According to r²SCAN, an O atom (bonded to 4 Zn at 1.92 to 1.95 Å) in amorphous oxide of Ga and Zn in the atomic ratio 1:5 (sample 2, generated by quenching, no defect introduced) (remark: such values missed their lab check; a learned potential made the glass) has a quadrupole coupling C_Q of ¹⁷O of 2.29 MHz and a field-gradient asymmetry η of 0.79.